DFT results

According to HSE06+D3(BJ), Pt5S4Se3Te3 in P3m1 has a density of states within about 0.4 eV of the Fermi energy of 0.148 states/eV per atom.
At the DFT-PBEsol level, Ta substituting for Nb in Nb3In in Pm-3n (1 in 24) shows a density of states within about 0.4 eV of the Fermi energy of 1.288 states/eV per atom.
At the DFT (LDA) level, the (11-20) surface of Ba2PtAl2 in R-3m (film thickness 4.3 Å) (remark: doubtful: it includes the strain energy of another functional's geometry) shows a surface energy σ of 0.88 J/m^2.
According to DFT-r2SCAN, the (110) surface of ZrAg4 in I4/m (film thickness 18.5 Å) has a surface energy σ of 1.27 J/m^2.
According to SevenNet-0 (machine-learned potential), the (100) surface of ZrCu2Si2 in I4/mmm (film thickness 9.3 Å) has a surface energy σ of 1.51 J/m^2.
According to MACE-MPA-0 (machine-learned potential), AuSnSb in F-43m has a volume per atom of 27.0 Å³/atom.
According to DFT-PBEsol, SrCa4MgO6 in C2/m has a formation energy per atom of -2.91 eV atom⁻¹.
According to DFT-r2SCAN, a neutral Pt vacancy (site 4 of 5) in Pt12Pd3Ga in P4/mmm (32-atom cell) has a density of states within about 0.4 eV of the Fermi energy of 1.149 states/eV per atom.
When TeO2 (P41212) is measured, the formation enthalpy is -77.1 kcal/mol (298 K). At the DFT-HSE06 level, alpha-TeO2 in P41212 (remark: doubtful: it includes the strain energy of another functional's geometry) shows a formation energy per atom of -0.99 eV atom⁻¹.
At the r2SCAN+SOC level, the neutral point defect Cu(i) in Sr2Au3CuGa4 in C222 (30-atom supercell) shows a density of states within about 0.4 eV of the Fermi energy of 0.386 states/eV per atom.
According to r2SCAN+D3(BJ), Sb6S2Se2Te5 in C2/m has a volume per atom of 30.1 Å³/atom.
According to DFT-PBEsol, Au2CuSn4 in C2/m has a density of states within about 0.2 eV of the Fermi energy of 0.332 states/eV per atom.